Calculated properties

| crystal | symmetry | system | functional | avg. NN distance r<sub>NN</sub> [Å] | extent of the slab's atomic coordinates along the surface normal [Å] | closest atom–atom distance [Å] |
|---|---|---|---|---|---|---|
| LaHg2 | P6/mmm | (11-20) surface, 12.5 Å film | DFT-PBEsol | 3.044 | 10.43 | 2.849 |